First-principles data

amorphous In-Ga oxide (In:Ga = 3:1), In atom (bonded to 5 O; to 4 O without the defect; 3.12 Å from the defect) at interstitial H (charge +1; as a hydroxyl; nearest metals In at 2.8 Å, Ga at 2.9 Å, In at 2.9 Å, In at 3.1 Å and In at 3.1 Å) by r²SCAN (remark: such values missed their lab check, which had only other elements; a learned potential made the glass; includes a lasting rearrangement of the glass; the sign means little, as η is near 1) -> indium-115 quadrupolar coupling C_Q -108 MHz, EFG asymmetry parameter η 1
amorphous mixed oxide of indium, gallium and zinc in the atomic proportions 1:4:1, In atom (bonded to 5 O at 2.04 to 2.39 Å), sample 1, generated by quenching, no defect introduced by LAK on r2SCAN geometries (remark: such values missed their lab check, which had only other elements; a learned potential made the glass) -> indium-115 quadrupolar coupling C_Q -223 MHz
amorphous mixed oxide of indium, gallium and zinc in the atomic proportions 1:2:1, In atom (bonded to 6 O; 4.00 Å from the defect) at interstitial H (charge -1; as a hydroxyl; nearest metals Ga at 2.5 Å, Ga at 2.6 Å, Ga at 2.9 Å, Ga at 3.0 Å and Zn at 3.2 Å) by r²SCAN (remark: such values missed their lab check, which had only other elements; a learned potential made the glass; metals trap two of the electrons, and in HSE06 such forms are almost never as stable as charge +1) -> indium-115 quadrupolar coupling C_Q 104 MHz, EFG asymmetry parameter η 0.35
non-crystalline InGaZnO4 formed by cooling at 270 kelvin per picosecond, In atom (bonded to 6 O at 2.08 to 2.45 Å), sample 5, generated by quenching, no defect introduced by LAK on r2SCAN geometries (remark: such values missed their lab check, which had only other elements; a learned potential made the glass) -> indium-115 quadrupolar coupling C_Q -262 MHz
amorphous In-Ga-O with In:Ga = 2:1, In atom (bonded to 6 O; 3.63 Å from the defect) at interstitial H (charge -1; as H on metal; nearest metals In at 1.9 Å, In at 1.9 Å, In at 2.8 Å, In at 3.0 Å and In at 3.3 Å) by LAK on r2SCAN geometries (remark: such values missed their lab check, which had only other elements; a learned potential made the glass; usually not the lowest form at this charge; includes a lasting rearrangement of the glass) -> indium-115 quadrupolar coupling C_Q -162 MHz
amorphous mixed oxide of indium, gallium and zinc in the atomic proportions 10:1:1, In atom (bonded to 5 O; 3.11 Å from the defect) at an O vacancy holding two H (charge 0; as two H on metals; the missing O was bonded to 2 In, 1 Ga and 1 Zn; nearest metals Ga at 2.2 Å, Zn at 2.2 Å, In at 2.2 Å, In at 2.3 Å and In at 3.6 Å) by LAK on r2SCAN geometries (remark: such values missed their lab check, which had only other elements; a learned potential made the glass; the sign means little, as η is near 1) -> indium-115 quadrupolar coupling C_Q -168 MHz
amorphous In2O3, In atom (bonded to 4 O; to 5 O without the defect; 3.67 Å from the defect) at an O vacancy holding one H (charge +1; as H on metal; the missing O was bonded to 4 In; nearest metals In at 2.0 Å, In at 2.5 Å, In at 2.6 Å, In at 3.0 Å and In at 3.7 Å) by HSE06 on r2SCAN geometries (remark: such values missed their lab check, which had only other elements; a learned potential made the glass) -> indium-115 quadrupolar coupling C_Q 227 MHz
amorphous mixed oxide of indium, gallium and zinc in the atomic proportions 2:2:1, In atom (bonded to 6 O at 2.11 to 2.40 Å), sample 3, generated by quenching, no defect introduced by HSE06 on r2SCAN geometries (remark: such values missed their lab check, which had only other elements; a learned potential made the glass) -> indium-115 quadrupolar coupling C_Q -249 MHz